DFT results

At the LAK on r2SCAN geometries level, a Zn atom (neighbours O at 1.91 and 1.96 Å; H at 1.55 Å; nearest metal Zn at 3.03 Å; 1.55 Å from the defect) at interstitial H (charge -1; as H on metal; nearest metals Zn at 1.6 Å, Ga at 2.4 Å, Ga at 2.6 Å, Zn at 3.3 Å and Zn at 3.4 Å) in a-InGaZnO₄ (cooling rate 270 K/ps) (remark: such values missed their lab check; a learned potential made the glass; usually not the lowest form at this charge; includes a lasting rearrangement of the glass) shows a quadrupole coupling C_Q of ⁶⁷Zn of 49.3 MHz and a field-gradient asymmetry η of 0.65.
At the r2SCAN meta-GGA level, a Zn atom (bonded to 4 O; 3.92 Å from the defect) at an O vacancy (charge +2; the missing O was bonded to 1 In and 2 Ga; nearest metals Ga at 2.1 Å, In at 2.4 Å, Ga at 2.5 Å, Ga at 3.2 Å and Ga at 3.4 Å) in a-In–Ga–Zn–O with cation ratio In:Ga:Zn = 1:2:1 (remark: such values missed their lab check; a learned potential made the glass) shows a quadrupole coupling C_Q of ⁶⁷Zn of -25.5 MHz and a field-gradient asymmetry η of 0.84.
At the HSE06 on r2SCAN geometries level, a Zn atom (bonded to 5 O; to 4 O without the defect; 3.63 Å from the defect) at an O vacancy (charge 0; the missing O was bonded to 3 In and 1 Ga; nearest metals Ga at 1.6 Å, In at 1.8 Å, In at 2.4 Å, In at 2.7 Å and In at 3.4 Å) in a-In–Ga–Zn–O with cation ratio In:Ga:Zn = 3:1:1 (remark: such values missed their lab check; a learned potential made the glass) shows a quadrupole coupling C_Q of ⁶⁷Zn of 25.6 MHz.
According to HSE06 on r2SCAN geometries, a Zn atom (bonded to 4 O; 3.74 Å from the defect) at an O vacancy holding one H (charge -1; as H on metal; the missing O was bonded to 2 Ga and 2 Zn; nearest metals Ga at 1.3 Å, Zn at 1.8 Å, Zn at 2.1 Å, Zn at 3.2 Å and Zn at 3.4 Å) in a-Ga-Zn-O (cation ratio Ga:Zn = 1:1) (remark: such values missed their lab check; a learned potential made the glass; metals trap two of the electrons, and in HSE06 such forms are almost never as stable as charge +1) has a quadrupole coupling C_Q of ⁶⁷Zn of 16.4 MHz.
At the LAK on r2SCAN geometries level, a Zn atom (with a share of the trapped electrons; neighbours O at 2.01, 2.03 and 2.04 Å; nearest metal Zn at 2.71 Å; 4.76 Å from the defect) at interstitial H (charge -1; as a hydroxyl; nearest metals In at 2.6 Å, In at 2.7 Å, In at 2.7 Å, Zn at 2.9 Å and Zn at 3.1 Å) in amorphous In-Zn oxide (In:Zn = 1:1) (remark: such values missed their lab check; a learned potential made the glass; metals trap two of the electrons, and in HSE06 such forms are almost never as stable as charge +1; includes a lasting rearrangement of the glass) shows a quadrupole coupling C_Q of ⁶⁷Zn of -9.6 MHz and a field-gradient asymmetry η of 0.61.
At the HSE06 on r2SCAN geometries level, a Zn atom (bonded to 4 O; 2.63 Å from the defect) at interstitial H (charge -1; as H on metal; nearest metals Zn at 1.7 Å, Zn at 1.7 Å, Zn at 2.6 Å, In at 3.0 Å and Zn at 3.1 Å) in a-In-Zn-O (cation ratio In:Zn = 1:3) (remark: such values missed their lab check; a learned potential made the glass; usually not the lowest form at this charge; includes a lasting rearrangement of the glass) shows a quadrupole coupling C_Q of ⁶⁷Zn of 16.4 MHz.
According to HSE06 on r2SCAN geometries, a Zn atom (bonded to 3 O; 3.99 Å from the defect) at interstitial H (charge +1; as a hydroxyl; nearest metals Zn at 2.4 Å, Ga at 2.5 Å, In at 2.7 Å, Zn at 2.8 Å and Ga at 3.1 Å) in amorphous In-Ga-Zn oxide (In:Ga:Zn = 2:1:1) (remark: such values missed their lab check; a learned potential made the glass) has a quadrupole coupling C_Q of ⁶⁷Zn of 53.4 MHz.
According to r2SCAN meta-GGA, a Zn atom (bonded to 5 O at 1.99 to 2.28 Å) in amorphous In-Ga-Zn oxide (In:Ga:Zn = 1:3:2) (defect-free, quenched sample 1) (remark: such values missed their lab check; a learned potential made the glass; the sign means little, as η is near 1) has a quadrupole coupling C_Q of ⁶⁷Zn of 18.4 MHz and a field-gradient asymmetry η of 0.93.